Computed values

Formula & Case & Functional & Remark & Result \\
\hline
(101)-oriented alpha-cristobalite SiO$_{2}$ with 4.9 Q3 Si-OH surface sites per nm² & band of the antisymmetric deformation of CH3 bonded to Si (6 modes per cell) at the reacting site before the step O-SiMe3* + AlMe2(OiPr) → O-AlMe(OiPr)* + SiMe4 (earlier: SiMe3(NMe2) binds at O-H and loses NMe2 as HNMe2), cell covering 1.6 square nanometres & r2SCAN+rVV10 & not checked against measurements & absolute IR intensity A per cell (E-field perpendicular to the surface) 9.3 km/mol \\
Si(001)-(2×1) surface terminated with hydrogen except at the reaction site & band of the Si-Cl stretch of Cl bonded to Si (one mode per cell) at the reacting site after the step BCl3(g) → BCl2* + Cl* (at the two atoms of one dimer (bare Si and bare Si)), cell covering 2.4 square nanometres & DFT (PBEsol) & not checked against measurements; the product may have lower forms; rough, from few k-points & infrared band strength per cell, summed over the two in-plane axes 17 km/mol \\